Relaxed structures from a DFT study of the gas-phase ligand exchange MoCl5 + Al(N(CH3)2)3 → Mo(N(CH3)2)Cl4 + Al(N(CH3)2)2Cl

They can include metastable forms and fragments. Learned potentials proposed many of the starting structures.

The products' complex (1 Al, 6 C, 5 Cl, 18 H, 1 Mo and 3 N atoms, doublet), relaxed in ωB97X-D3(BJ):
34
pbc="F F F"
Mo 0.647 -2.225 -0.623
Cl 1.354 2.187 -1.371
Cl -0.523 -3.527 -2.054
Cl 2.253 -1.941 -2.227
Cl -0.962 -2.613 0.982
Cl 2.082 -3.504 0.566
Al 0.219 0.789 -0.225
C -0.285 -0.239 -2.84
H 0.767 -0.018 -3.026
H -0.875 0.648 -3.115
H -0.597 -1.089 -3.467
N -0.525 -0.55 -1.405
C -1.999 -0.645 -1.246
H -2.392 -1.477 -1.85
H -2.279 -0.807 -0.203
H -2.457 0.296 -1.585
C 1.249 -0.612 2.009
H 0.208 -0.782 2.29
H 1.862 -1.433 2.413
H 1.578 0.338 2.458
N 1.409 -0.531 0.535
C 2.842 -0.21 0.294
H 3.109 0.686 0.875
H 3.028 0.002 -0.761
H 3.476 -1.051 0.615
C -1.83 0.962 1.817
H -1.767 -0.134 1.769
H -2.883 1.239 1.605
H -1.626 1.256 2.867
N -0.913 1.599 0.895
C -1.018 3.046 0.981
H -0.325 3.536 0.284
H -0.785 3.409 2.003
H -2.043 3.393 0.741

An intermediate (1 Al, 6 C, 5 Cl, 18 H, 1 Mo and 3 N atoms, doublet), relaxed in ωB97X-D3(BJ):
34
pbc="F F F"
Mo 2.926 0.761 0.522
Cl 2.47 2.849 1.34
Cl 1.514 1.465 -1.468
Cl 4.628 1.704 -0.639
Cl 3.329 -1.149 -0.665
Cl 3.76 0.011 2.423
Al -0.136 0.248 -0.554
C 0.956 -1.459 1.403
H 1.57 -1.662 2.294
H -0.081 -1.757 1.621
H 1.317 -2.055 0.562
N 0.985 -0.006 1.077
C 0.361 0.691 2.235
H -0.64 0.27 2.41
H 0.255 1.76 2.043
H 0.975 0.552 3.139
C 0.394 -1.74 -2.583
H -0.274 -1.982 -3.434
H 1.098 -0.966 -2.921
H 0.988 -2.651 -2.364
N -0.355 -1.292 -1.429
C -1.288 -2.295 -0.962
H -1.859 -1.936 -0.089
H -0.777 -3.233 -0.656
H -2.027 -2.571 -1.74
C -2.9 0.922 -0.605
H -3.34 1.637 -1.328
H -2.92 -0.071 -1.077
H -3.576 0.894 0.275
N -1.547 1.295 -0.245
C -1.468 2.652 0.255
H -1.942 3.366 -0.447
H -1.975 2.776 1.234
H -0.421 2.973 0.374

An intermediate (1 Al, 6 C, 5 Cl, 18 H, 1 Mo and 3 N atoms, doublet), relaxed in ωB97X-V:
34
pbc="F F F"
Mo 2.938 0.796 0.516
Cl 2.419 2.872 1.353
Cl 1.521 1.451 -1.507
Cl 4.613 1.799 -0.643
Cl 3.433 -1.124 -0.637
Cl 3.783 0.074 2.433
Al -0.144 0.259 -0.575
C 1.001 -1.47 1.358
H 1.631 -1.683 2.238
H -0.031 -1.783 1.587
H 1.355 -2.051 0.501
N 1.007 -0.006 1.058
C 0.375 0.651 2.24
H -0.622 0.21 2.404
H 0.253 1.726 2.082
H 0.991 0.49 3.141
C 0.395 -1.803 -2.54
H -0.251 -2.087 -3.397
H 1.115 -1.051 -2.901
H 0.976 -2.707 -2.257
N -0.388 -1.292 -1.433
C -1.346 -2.271 -0.957
H -1.937 -1.877 -0.11
H -0.852 -3.204 -0.607
H -2.067 -2.565 -1.747
C -2.905 0.962 -0.646
H -3.325 1.706 -1.354
H -2.93 -0.017 -1.151
H -3.596 0.916 0.222
N -1.552 1.311 -0.252
C -1.48 2.655 0.288
H -1.943 3.389 -0.402
H -2.004 2.751 1.262
H -0.434 2.975 0.434

The reactants' complex (1 Al, 6 C, 5 Cl, 18 H, 1 Mo and 3 N atoms, doublet), relaxed in ωB97X-D3(BJ):
34
pbc="F F F"
Mo 3.023 0.224 1.731
Cl 5.166 0.901 1.384
Cl 3.431 -0.057 3.885
Cl 0.864 -0.563 2.109
Cl 2.205 2.17 1.167
Cl 3.384 -1.554 0.474
Al -0.449 -0.091 -0.187
C -0.747 2.721 -0.738
H -1.729 3.203 -0.917
H -0.066 3.517 -0.366
H -0.366 2.386 -1.715
N -0.858 1.613 0.183
C -1.47 1.996 1.438
H -0.859 2.737 1.992
H -1.599 1.12 2.093
H -2.471 2.449 1.288
C 0.86 -1.675 -2.129
H 1.835 -2.188 -1.992
H 0.069 -2.353 -1.778
H 0.719 -1.54 -3.22
N 0.808 -0.408 -1.426
C 1.768 0.531 -1.961
H 1.708 1.5 -1.448
H 1.6 0.72 -3.041
H 2.811 0.164 -1.866
C -1.263 -2.723 0.613
H -1.795 -3.473 -0.008
H -0.182 -2.897 0.485
H -1.505 -2.949 1.672
N -1.618 -1.369 0.255
C -3.022 -1.088 0.463
H -3.671 -1.743 -0.153
H -3.326 -1.235 1.521
H -3.253 -0.045 0.193
